Simulation summary

DFT (r2SCAN) gives Ni2CuSn2 in P3m1 a density of states within about 0.2 eV of the Fermi level of 0.336 states/eV per atom.
DFT-PBEsol predicts that W₂Pd₂AgAu in Imma, no. 74 has a volume of 15.6 Å³/atom.
mBJ gives POCl3 in Pmn21 (remark: doubtful) a hole mass (harmonic mean over directions) of 3.817 m_e.
rev-vdW-DF2 gives V₂MoSe₄Te₂ in P6̄m2, no. 187 a volume of 22.3 Å³/atom.
PET-OMat-S (machine-learned potential) predicts that Ag8Al2P in C2/m has a shear modulus (Hill average) of 22.84 GPa, a Young's modulus (Hill average) of 62.62 GPa, a Poisson's ratio (Hill average) of 0.370, a longitudinal speed of sound in a polycrystal of 3.749 km/s, a transverse speed of sound in a polycrystal of 1.700 km/s and an elastic Debye temperature of 217.3 K.
GAM gives holmium monoselenide in I4/mmm, no. 139 a net magnetic moment of 0.00 μB/atom.
hybrid DFT (HSE06) gives Ir₂CoRuSi₂ in P3m1, no. 156 (remark: doubtful: it includes the strain energy of another functional's geometry) a formation energy of -0.42 eV/atom.
LDA+SOC gives CuAl₈ in I4/mmm, no. 139 a density of states within about 0.2 eV of the Fermi level of 0.325 states/eV per atom.